Computed values

Compound; Case; Theory; Remark; ΔSBH for electrons (doped − undoped) [eV]
In substituting for Si at the Al(001)/Si(001) interface; sheet concentration of 1.69×10¹⁴ atoms/cm²; r2SCAN meta-GGA; "another sort of site lies lower; a lone dopant may differ; an idealized interface; this method failed its lab check"; -0.02